With HISS, we obtain for NiSe<sub>4</sub>W [P2/c, #13] an average volume per atom of 18.6 Å³ per atom.
Calculations on Co<sub>3</sub>MnW [Cc, #9] (at the lattice parameters of TaWCo<sub>3</sub>) with GAM yield a near-Fermi-level density of states (DOS, window half-width ≈ 0.2 eV) of 1.347 states/eV per atom, a spin polarization around the Fermi energy of -49.88 % and a largest on-site spin moment of 3.534 Bohr magnetons.